At the rev-vdW-DF2 level, an ordered monolayer of the phosphonic acid C12H11O3P (R-PO(OH)2 → RPO3H* + H*, R = biphenyl-4-yl, H* on a surface anion) on bare m-HfO2(001) surface (remark: this kind of calculation missed its lab check; at one density or more, includes a rearrangement of the surface; at one density or more, protons moved, so the layer isn't quite the equation's product) shows a molecular surface concentration (2.53 or 3.79, whichever has the lower energy per molecule) of 2.53 molecules/nm².
According to optB88-vdW on rev-vdW-DF2 geometries, an ordered monolayer of the sulfonic acid C12H26O3S (R-SO3H → RSO3* + H*, R = dodecyl, H* on a surface anion) on bare m-WO3(001) surface (remark: this kind of calculation missed its lab check; at one density or more, protons moved, so the layer isn't quite the equation's product) has a molecular surface concentration (1.84 or 3.69, whichever has the lower energy per molecule) of 3.69 molecules/nm².
At the BEEF-vdW on rev-vdW-DF2 geometries level, an ordered monolayer of the carboxylic acid C19H38O2 (R-COOH → RCOO* + ½ H2, R = octadecyl) on clean Cu(111) (remark: this kind of calculation missed its lab check) shows a grafting density σ with minimum energy per molecule (σ = 3.64, 4.55 or 5.21) of 5.21 molecules/nm².
According to optB88-vdW on rev-vdW-DF2 geometries, an ordered monolayer of the phosphonic acid C12H27O3P (R-PO(OH)2 → RPO3H* + H*, R = dodecyl, H* on a surface anion) on clean (101) facet of anatase-phase TiO2 (remark: this kind of calculation missed its lab check; at one density or more, protons moved, so the layer isn't quite the equation's product) has a grafting density σ with minimum energy per molecule (σ = 2.58, 3.45 or 5.17) of 2.58 molecules/nm².